Simulation summary

The (001) surface of Ni3Te2Se4 [C2/m] (ending in Se over Te and, on the other side, ending in Ni over Se) was studied in r²SCAN, where its mean surface energy γ equals 0.31 J/m2 and its mean tensile surface stress τ (in-plane average) equals 1.3 N/m. Pt₈Al₂₁(110) [No. 88] (outermost layer Al, subsurface Pt, Al, 2 Al (out of 3 Al) and Pt and, on the other side, outermost layer Al (out of 3 Al), subsurface Al, PtAl and Al) was studied in r²SCAN, where its mean surface energy γ equals 1.52 J/m2 and its mean tensile surface stress τ (in-plane average) equals 1.3 N/m. Within r²SCAN, chalcopyrite-type silver iron sulfide(101) (outermost layer S, subsurface Fe and, on the other side, outermost layer Ag, subsurface S) is found to have a mean surface energy γ of 0.56 J/m2 and a mean tensile surface stress τ (in-plane average) of -0.1 N/m. Within r²SCAN, Cu₂HgSiSe₂S₂(001) [No. 5] (outermost layer a half layer of Hg, subsurface Se) is found to have a mean surface energy γ of 0.39 J/m2 and a mean tensile surface stress τ (in-plane average) of 0.1 N/m.